Computed values

Calculations on the Mo-Pb compound MoPb2 (space group P6_222) with PET-MAD-S 1.6 (machine-learned potential) (remark: without LO-TO splitting) yield a maximum zone-center phonon frequency (no LO-TO splitting) of 156 cm-1.
With GFN1-xTB (tight binding), we obtain for ordered GaP0.8As0.2 (space group I-4) (remark: without LO-TO splitting) a maximum zone-center phonon frequency (no LO-TO splitting) of 339 cm-1.